Calculated properties

Within PBEsol, polar orthorhombic (Pca21) HfO2 with La on 6.25% of the cation sites and compensating vacancies on 1.56% of the O sites (biaxially strained (-1%) (111) film, single Hf30La2O63 SQS, coherent polarization reversal by exchange of the polar and nonpolar spacer layers) (remark: not checked against measurements) is found to have an activation barrier for ferroelectric switching of 62.7 meV per formula unit, a relative energy of the reversed state (initial state = 0, dopants not redistributed) of 29.8 meV per formula unit and a Ps = ΔP/2 along the c axis of 50.6 μC/cm².

Within LDA, wurtzite GaN co-doped with Li (4.17% of cation sites) and Hf (8.33% of cation sites) (no applied stress, one quasirandom Ga42Hf4Li2N48 supercell, lowest-energy route found for polarity inversion of 48 f.u., path unconstrained) (remark: not checked against measurements) is found to have an activation barrier for ferroelectric switching of 96.2 meV per formula unit.

wurtzite-structure Zn0.67Mg0.33O with 12.5% cation-site occupancy by aluminum and 6.25% charge-compensating metal-site vacancies (unstressed, one Zn23Mg16Al6O48 SQS, uniform polarity inversion across the flat-layer hexagonal state) was studied in LDA (remark: not checked against measurements), where its activation barrier for ferroelectric switching equals 21.2 meV per formula unit and its relative energy of the reversed state (initial state = 0, dopants not redistributed) equals -1.8 meV per formula unit.

Within r²SCAN+rVV10, wurtzite Al0.67Sc0.33N with 2.08% of the anions replaced by As (no applied stress, one quasirandom Al32Sc16N47As supercell, lowest-energy route found for polarity inversion of 48 f.u., path unconstrained) (remark: not checked against measurements) is found to have an activation barrier for ferroelectric switching of 58.8 meV per formula unit.

wurtzite Zn0.67Mg0.33O with Ca on 4.17% of the cation sites (stress-free, one quasi-random Zn30Mg16Ca2O48 cell, uniform polarization reversal through the layered hexagonal structure) was studied in PBEsol (remark: not checked against measurements), where its activation barrier for ferroelectric switching equals 53.3 meV per formula unit, its relative energy of the reversed state (initial state = 0, dopants not redistributed) equals 0.4 meV per formula unit and its Ps = ΔP/2 along the c axis equals 80.3 μC/cm².

polar orthorhombic (Pca21) ZrO2 with Nd on 6.25% of the cation sites and compensating vacancies on 1.56% of the O sites ((111)-oriented film at +2% biaxial strain, single Zr30Nd2O63 special quasirandom structure, lowest unconstrained polarization-switching path found for 32 formula units) was studied in PBEsol (remark: not checked against measurements; the saddle is unconfirmed; its saddle is one of uniform reversal), where its activation barrier for ferroelectric switching equals 22.7 meV per formula unit.

Al,Cl-codoped polar orthorhombic ZrO2 (Pca2₁) with Al on 3.12% of cation sites and Cl on 1.56% of anion sites (no applied stress, one quasirandom Zr31AlO63Cl supercell, lowest-energy route found for polarity inversion of 32 f.u., path unconstrained) was studied in LDA (remark: not checked against measurements), where its activation barrier for ferroelectric switching equals 32.5 meV per formula unit.

wurtzite-type ZnO with beryllium substituted on 25% of the cation sites ((0001)-oriented film at +3% biaxial strain, single Zn36Be12O48 special quasirandom structure, lowest unconstrained polarization-switching path found for 48 formula units) was studied in PBEsol (remark: not checked against measurements), where its activation barrier for ferroelectric switching equals 41.8 meV per formula unit.